When Co4 In1 Sc1 (P6₃mc, no. 186) is calculated with r2SCAN, the closest Co–Co contact distance is 2.42 angstrom, the d_NN(Co–In) is 2.85 angstrom and the d_NN(Sc–Co) is 2.86 angstrom.
We ran r2SCAN on NiCrN2 (I-42d) and found that its d_NN(Cr–N) is 1.83 angstrom and its d_NN(Ni–N) is 1.94 angstrom.
When Ba1 Ge2 Mg1 Pt1 (I-4m2, no. 119) is calculated with r2SCAN, the d_NN(Mg–Ge) is 2.64 angstrom, the d_NN(Pt–Ge) is 2.64 angstrom and the d_NN(Ba–Ge) is 3.43 angstrom.
When Pt1 Sr2 (C2/m, no. 12) is calculated with r2SCAN+rVV10, the closest Pt–Pt contact distance is 2.85 angstrom and the d_NN(Sr–Pt) is 3.05 angstrom.